Formula, Case, Theory, Remark, Surface density of contacts between the film's O and the electrode's Ni [per nm²], Shortest O(film)–Ni(electrode) distance [Å], Interatomic distance averaged over O(film)···Ni(electrode) contacts [Å], Surface density of contacts between the film's Hf and the electrode's Ni [per nm²], Shortest Hf(film)–Ni(electrode) distance [Å], Interatomic distance averaged over Hf(film)···Ni(electrode) contacts [Å]
a shorted capacitor of polar (Pca21) HfO2 (111) between Ni(111) electrodes, "6 cation planes thick, fcc Ni strained to fit the film, abrupt single-domain model, polarization counted from cubic fluorite, at the interface that the polarization points away from", r2SCAN+rVV10, not checked against measurements, 13.4, 1.94, 2.04, 31.2, 2.88, 3.19